According to r²SCAN+rVV10, the reaction O-H* + Ru(EtCp)2 → O-Ru(EtCp)* + EtCpH (Ru(EtCp)2 = bis(ethylcyclopentadienyl)ruthenium) on GaN(0001) with 0.75 ML OH + 0.25 ML H2O on the surface Ga atoms (1.05 nm² periodic slab model) (remark: the polar slab has an unscreened field; the slab has a lower form) has a H-C distance at the transition state (a bond that the reaction forms) of 1.09 Å, a Ru-O distance at the transition state (a bond that the reaction forms) of 2.41 Å, a O-H distance at the transition state (a bond that the reaction breaks) of 2.64 Å, a Ru-C distance at the transition state (a bond that the reaction breaks, shortest of 5) of 2.17 Å, a Ru-C distance at the transition state (a bond that the reaction breaks, longest of 5) of 3.04 Å and a lower bound on the transition state's imaginary frequency of 29 cm-1.
At the r²SCAN+rVV10 level, the reaction C4H7O* + H2O → butanal + OH* at a full inhibitor layer of butanal (bound by butanal → C4H7O* + ½ H2; 5.4 per nm²) on bare Pt(111) (1.67 nm² cell) shows a H-C distance at the transition state (a bond that the reaction forms) of 1.32 Å, a O-H distance at the transition state (a bond that the reaction breaks) of 1.74 Å, a C-Pt distance at the transition state (a bond that the reaction breaks) of 2.30 Å, a lower bound on the transition state's imaginary frequency of 293 cm-1 and a zero-point correction to the transition-state energy (relative to the separated reactants) of -0.04 eV.
At the r²SCAN+rVV10 level, the reaction O-H* + Mo(PhEt)2 → O-Mo(PhEt)(PhEt·H)* (Mo(PhEt)2 = bis(ethylbenzene)molybdenum) on β-Si3N4(0001) slab carrying 6.0 OH and 6.0 NH surface groups per nm² (1.50 nm² periodic slab model) (remark: the slab has a lower form) shows a H-C distance at the transition state (a bond that the reaction forms) of 1.14 Å, a Mo-O distance at the transition state (a bond that the reaction forms) of 3.09 Å, a O-H distance at the transition state (a bond that the reaction breaks) of 1.96 Å, a lower bound on the transition state's imaginary frequency of 250 cm-1 and a zero-point correction to the transition-state energy (relative to the separated reactants) of 0.02 eV.
At the r²SCAN+rVV10 level, the reaction O-H* + HfCp(NMe2)3 → O-Hf(NMe2)3* + CpH (HfCp(NMe2)3 = (cyclopentadienyl)tris(dimethylamido)hafnium) on fully OH-covered 4H-SiC(0001) with one OH on each top Si site (0.98 nm² periodic slab model) (remark: on the hexagonally stacked one of this polytype's two terraces; the saddle may be that of another motion) shows a H-C distance at the transition state (a bond that the reaction forms) of 1.12 Å, a Hf-O distance at the transition state (a bond that the reaction forms) of 3.13 Å, a O-H distance at the transition state (a bond that the reaction breaks) of 1.99 Å and a lower bound on the transition state's imaginary frequency of 24 cm-1.
According to r²SCAN+rVV10, the reaction O-H* + Ru(PhEt)(Et-chd) → O-Ru(PhEt)(Et-chd·H)* (Ru(PhEt)(Et-chd) = (1-ethyl-1,4-cyclohexadiene)(ethylbenzene)ruthenium) on w-CoO(0001) with a bridging OH density of 5.7 × 10¹⁴ cm⁻² (Co native oxide model) (1.40 nm² periodic slab model) (remark: crowded by its periodic images) has a H-C distance at the transition state (a bond that the reaction forms) of 1.13 Å, a Ru-O distance at the transition state (a bond that the reaction forms) of 3.04 Å, a O-H distance at the transition state (a bond that the reaction breaks) of 1.90 Å and a lower bound on the transition state's imaginary frequency of 216 cm-1.
At the r²SCAN+rVV10 level, the reaction C8H11O2Si* + H* → C6H6 + C2H6O2Si* at a full inhibitor layer of trimethoxy(phenyl)silane (bound by SiPh(OMe)3 + H* → SiC8H11O2* + CH4O; 2.5 per nm²) on amorphous HfO2 surface with an OH density of 6.7 nm⁻² (1.19 nm² periodic slab model) (remark: one patch of a glass that a learned potential made; other bonds change too) shows a H-C distance at the transition state (a bond that the reaction forms) of 1.33 Å, a Si-C distance at the transition state (a bond that the reaction breaks) of 2.03 Å, a O-H distance at the transition state (a bond that the reaction breaks) of 1.33 Å and a lower bound on the transition state's imaginary frequency of 1181 cm-1.
According to r²SCAN+rVV10, the reaction Ge-H* + Ru(tmm)(CO)3 → Ge-Ru(CO)3(tmm·H)* (Ru(tmm)(CO)3 = tricarbonyl(trimethylenemethane)ruthenium) on Ge(100)-(2×1) with H-Ge-Ge-H surface dimers (one H per dimer atom) (1.28 nm² periodic slab model) has a H-C distance at the transition state (a bond that the reaction forms) of 1.28 Å, a Ru-Ge distance at the transition state (a bond that the reaction forms) of 4.30 Å, a Ge-H distance at the transition state (a bond that the reaction breaks) of 1.93 Å, a lower bound on the transition state's imaginary frequency of 1399 cm-1 and a zero-point correction to the transition-state energy (relative to the separated reactants) of -0.08 eV.
According to r²SCAN+rVV10, the reaction C6H5* + H2O → C6H6 + OH* at a full inhibitor layer of C6H6 (bound by C6H6 → C6H5* + ½ H2; 2.7 per nm²) on bare W(110) (1.48 nm² cell) has a H-C distance at the transition state (a bond that the reaction forms) of 1.43 Å, a O-H distance at the transition state (a bond that the reaction breaks) of 1.19 Å, a C-W distance at the transition state (a bond that the reaction breaks, shortest of 10) of 2.19 Å, a C-W distance at the transition state (a bond that the reaction breaks, longest of 10) of 3.99 Å, a lower bound on the transition state's imaginary frequency of 1065 cm-1 and a zero-point correction to the transition-state energy (relative to the separated reactants) of -0.01 eV.
According to r²SCAN+rVV10, the reaction Ru(C5H5)* + H2 → RuH* + CpH on a-Al2O3 with 7.2 OH nm⁻², bearing O-Ru(C5H5)* from O-H* + RuCp2 → O-Ru(C5H5)* + CpH (1.11 nm² periodic slab model) (remark: one patch of a glass that a learned potential made; the slab has a lower form) has a H-C distance at the transition state (a bond that the reaction forms) of 1.11 Å, a Ru-H distance at the transition state (a bond that the reaction forms) of 1.55 Å, a H-H distance at the transition state (a bond that the reaction breaks) of 2.58 Å and a lower bound on the transition state's imaginary frequency of 152 cm-1.
At the r²SCAN+rVV10 level, the reaction Ru(EtCp)* + H2 → RuH* + EtCpH on amorphous WO3 with 4.1 OH per nm² (a model of tungsten's native oxide), carrying the product of O-H* + Ru(EtCp)(dmpd) → O-Ru(EtCp)* + Hdmpd (1.46 nm² periodic slab model) (remark: one patch of a glass that a learned potential made; the precursor's own reaction is doubtful) shows a H-C distance at the transition state (a bond that the reaction forms) of 1.10 Å, a Ru-H distance at the transition state (a bond that the reaction forms) of 1.55 Å, a H-H distance at the transition state (a bond that the reaction breaks) of 2.64 Å, a Ru-C distance at the transition state (a bond that the reaction breaks, shortest of 5) of 2.09 Å, a Ru-C distance at the transition state (a bond that the reaction breaks, longest of 5) of 2.59 Å and a lower bound on the transition state's imaginary frequency of 134 cm-1.
According to r²SCAN+rVV10, the reaction C4H7O* + H2 → C4H8O + H* at a full inhibitor layer of butanoic acid (bound by nPrCOOH → C4H7O* + O* + ½ H2; 3.9 per nm²) on bare Mo(110) (1.54 nm² cell) (remark: the top comes before the co-reactant splits) has a H-C distance at the transition state (a bond that the reaction forms) of 1.65 Å, a H-H distance at the transition state (a bond that the reaction breaks) of 1.02 Å and a lower bound on the transition state's imaginary frequency of 663 cm-1.
According to r²SCAN+rVV10, the reaction Co(C5H5)* + H2 → CoH* + CpH on amorphous SiO2 with 4.1 OH per nm² after the reaction O-H* + CoCp2 → O-Co(C5H5)* + CpH (1.45 nm² periodic slab model) (remark: one patch of a glass that a learned potential made; the precursor's own reaction is doubtful; the slab has a lower form) has a H-C distance at the transition state (a bond that the reaction forms) of 1.48 Å, a Co-H distance at the transition state (a bond that the reaction forms) of 1.46 Å, a H-H distance at the transition state (a bond that the reaction breaks) of 1.92 Å, a Co-C distance at the transition state (a bond that the reaction breaks, shortest of 5) of 2.03 Å, a Co-C distance at the transition state (a bond that the reaction breaks, longest of 5) of 2.14 Å and a lower bound on the transition state's imaginary frequency of 658 cm-1.